Simulation summary

## UHfS4 in Imma
r²SCAN+rVV10 results
site moments (U): 1.87 μB
site moments (Hf): 0.03 μB

## Y2Ru2Zn in Immm
r2SCAN results
site moments (Ru): 0.25 μB